| Crystal | Space group | System | Theory | Remark | sum of O atomic spin populations [electrons] | sum of Se atomic spin populations [electrons] | sum of Si atomic spin populations [electrons] |
|---|---|---|---|---|---|---|---|
| alpha-quartz SiO2 | P3_221 | Se_O defect, charge -1, spin 1/2, about C1 symmetry | DD-PBE0 on HSE06 geometries | this charge is never the stable one | 0.26 | 0.23 | 0.51 |